orthorhombic BaMgAg (Fmmm) was studied in DFT (r2SCAN), where its cell volume per atom equals 31.7 A^3/atom.
monoclinic ordered Cd0.4Zn0.6Se0.4Te0.6 (Cm) was studied in TASK, where its computed largest energy gap near the Fermi level equals 2.171 eV and its computed highest occupied to lowest unoccupied eigenvalue gap equals 2.171 eV.